Al3Sc (Pm-3m), Nb dissolved, rich conditions defined by equilibrium with the elemental solids or by vacancy formation energies falling to zero, other intermetallic or compound phases disregarded by optB86b-vdW on r2SCAN geometries (remark: the same calculation in r2SCAN missed its lab check; this route is in doubt) → equilibrium activation energy for diffusion by the Al vacancy mechanism, relative to its most stable site (Al-rich limit) 4.79 eV, equilibrium Ea for Al-vacancy-assisted diffusion from the ground-state site, Sc-rich 2.00 eV